Calculated properties

When Nb2CoB2 (space group P4/mbm, No. 127) is calculated with r²SCAN, the calculated band gap Eg is 0.0 eV.